DFT results

Crystal; Symmetry; Case; Method; Work function [eV]
SrAuSi3; I4mm; (100)-oriented surface, 4.4-Å-thick slab; r²SCAN+D3(BJ); 4.09